DFT results

With PET-OMAD-S (machine-learned potential), we obtain for TiPdZn<sub>6</sub> [#12] a shear modulus (Hill average) of 41.38 GPa, a Young's modulus (Hill average) of 110.9 GPa, a Poisson's ratio (Hill average) of 0.340, a longitudinal speed of sound in a polycrystal of 4.593 km/s, a transverse speed of sound in a polycrystal of 2.264 km/s and an elastic Debye temperature of 313.6 K.